DFT results

Bi3 Cs3 S3 Se2 Te1 (Cm); PBEsol; average volume per atom: 32.3 Å^3/atom
AlBiS2 (C2/m), Pb substituting for Al, 1 in 8; LDA (remark: doubtful); density of states N(E) averaged over approximately EF ± 0.4 eV: 0.143 states/eV per atom
Fe1 Sc5 (P1̄); HSE06; average volume per atom: 21.8 Å^3/atom
C1 Ca4 Fe4 N3 P4 (I4mm); r2SCAN-L; average volume per atom: 13.6 Å^3/atom
Co1 Ni2 Ru1 (P6̄m2), (112̄0) facet, d_slab = 7.6 Å; HSE06 (remark: doubtful: the run may have ended in a false, metastable or unconverged electronic or spin state); net magnetization: 1.27 μB/atom
La5RuSe4 (I4/m), (100) surface, 9.5 Å film; rMS-RPBEl; density of states N(E) averaged over approximately EF ± 0.2 eV: 0.652 states/eV per atom
Hf2 Rh1 Zn1, thin (110)-oriented layer, ~9 Å thick, outermost Rh replaced by Au; HSEsol; electron work function: 4.56 eV
Mn1 V3 (Fm3̄m), (110) facet, d_slab = 4.1 Å; MVS; electron work function: 4.74 eV